First-principles data

| Compound | System | Functional | Remark | per-cell infrared absorption intensity for light polarized normal to the surface [km/mol] |
|---|---|---|---|---|
| amorphous SiO2 with 4.1 OH per nm² | band of the C-C stretch of CH3 bonded to C (mixed with the N-C stretch of CH2 bonded to C and N; the lower in wavenumber of 2 such; one mode per cell) at the reacting site after the step O-H* + (O)2Hf(NEtMe)2* → (O)3Hf(NEtMe)* + HNEtMe (earlier: Hf(NEtMe)4 binds at O-H and loses NEtMe as HNEtMe, then the grafted group loses NEtMe as HNEtMe to another O-H), 1.5 nm² cell | r²SCAN+rVV10 | not checked against measurements; one small patch, and a learned potential made the glass; the product may have lower forms | 35 |
| pristine Ru(0001) | band of the rock of CH3 bonded to N (mixed with the N-C stretch of CH2 bonded to N and Ru; the higher in wavenumber of 2 such; one mode per cell) at the reacting site after the step NMe2* → MeN=CH2* + H* (earlier: NMe2 is adsorbed alone), cell area 1.0 nm² | DFT-PBEsol | not checked against measurements; the product may have lower forms | 0.8 |